DFT results

AgAuY2 (space group Fm-3m, cubic)
functional: r²SCAN
states at the Fermi level: 0.55 per eV per atom

CsGd2LiS4 (space group Cmcm, orthorhombic)
functional: r²SCAN+rVV10
energy above hull: 0.0 meV/atom
cohesive energy: 5.02 eV/atom
density: 4.83 g/cm³

La3NiRu (space group Pmmn)
functional: r²SCAN
volume: 26.1 Å³/atom

MgNi2Cu (space group I4/mmm)
functional: r²SCAN
permittivity at 633 nm (ε1): -6.3
permittivity at 633 nm (ε2): 16

Cl3RhTe6 (space group R-3c, rhombohedral)
functional: r²SCAN+rVV10
quadrupole coupling size (Cl): 18.4 MHz
highest NQR line (Cl): 9.20 MHz

NaSr3Gd(PO4)3F (space group P-3)
functional: r²SCAN
electrons per atom (filled shells, O 2p): 5.1
band centre from the valence band top (filled shells, O 2p): -2.21 eV
electrons per atom (filled shells, F 2p): 5.8
band centre from the valence band top (filled shells, F 2p): -2.33 eV

Cu4GaGe (space group Imma, orthorhombic)
functional: r²SCAN
unscreened plasma energy of free electrons: 5.65 eV
least unscreened plasma energy over polarisations: 4.64 eV
lowest plasmon: 15.55 eV
plasmonic quality −ε1/ε2 at 633 nm: 0.74
sunlight absorbed by an opaque piece: 30 %
daylight through a 10 nm film: 24 %

copper(II) hexafluoroarsenate (space group P-1, triclinic)
functional: r²SCAN+rVV10 shifted to the HSE06 gap
onset of direct absorption at 1 per μm: 4.87 eV
theoretical onset above band gap: 0.01 eV
onset of direct absorption at 10 per μm: 7.60 eV
direct absorption at 589 nm: 0.00 per μm
efficiency of an ideal solar cell 0.5 μm thick by direct absorption: 0.0 %

Al3Ca2Pt4 (space group Cmce, orthorhombic)
functional: r²SCAN
mean Bader basin volume (Ca): 12.5 Å³
mean Bader basin volume (Pt): 28.7 Å³
mean Bader basin volume (Al): 6.8 Å³

N2OSnTi4 (space group P-6m2, hexagonal)
functional: r²SCAN
nearest neighbours (Ti–N): 2.07 Å
nearest neighbours (Ti–O): 2.25 Å
nearest neighbours (Ti–Sn): 2.94 Å

As3Ca2NiRh4 (space group P-4m2, tetragonal)
functional: r²SCAN
volume: 17.2 Å³/atom

Ir3NiSb4Sr2 (space group P-4m2, tetragonal)
functional: r²SCAN
absorption of a small sphere in water (400 to 700 nm): 27 μm²/μm³
absorption of a small sphere in water (700 to 1350 nm): 7.0 μm²/μm³